We ran DFT (r2SCAN) on Hf$_6$NbAl$_5$ (Cmmm, No. 65) and found that its optical reflectivity R at 450 nm is 56 %, its optical reflectivity R at 550 nm is 55 %, its optical reflectivity R at 633 nm is 57 % and its optical reflectivity R at 650 nm is 58 %.